Formula & Symmetry & Theory & Result \\
\hline
BaCuMgSe3 & Cmcm & r2SCAN & resistivity–mean free path product along the worst axis 61.7 ×10⁻¹⁶ Ω m² \\
Mg4NiZn & I4/mcm & r2SCAN & average atomic basin volume of magnesium from Bader analysis 9.3 Å^3; average atomic basin volume of nickel from Bader analysis 38.4 Å^3; average atomic basin volume of zinc from Bader analysis 34.9 Å^3 \\
KFeRhSe3 & P-1 & r2SCAN & mean Bader effective charge Q_B of K 0.82 e; mean Bader effective charge Q_B of Fe 0.79 e; mean Bader effective charge Q_B of Rh 0.34 e; mean Bader effective charge Q_B of Se -0.65 e \\
GaVO3 & Cmcm & HSE06 & computed minimum vertical gap between the valence and conduction bands 3.70 eV \\